{"compound": "Li₄S₃OH₄", "space_group": "Pm", "method": "r²SCAN", "orientationally averaged effective hole mass (harmonic average) [mₑ]": 0.945, "largest normal-mode wavenumber at the simulation cell's Brillouin-zone center [cm^-1]": 3719}
{"compound": "InPbCrF₆", "space_group": "P3", "method": "rVV10", "G_VRH [GPa]": 12.89, "E_Hill [GPa]": 32.34, "single-crystal elastic constant C11 [GPa]": 56.97, "single-crystal elastic constant C12 [GPa]": 29.33, "single-crystal elastic constant C13 [GPa]": 10.59, "single-crystal elastic constant C33 [GPa]": 19.91}